First-principles data

rev-vdW-DF2 run on bond scission of adsorbed IrH(PF3)3 that gives Ir(PF3)3* and H* on iridium (111) finished: Ir-H bond length in the transition state (breaking bond) = 2.18 Å, transition-state imaginary-mode wavenumber with immobile slab atoms, sign dropped = 144 cm-1, q_ads(TS), net Bader charge = 0.18 e, ZPE correction to E_a,fwd = -0.01 eV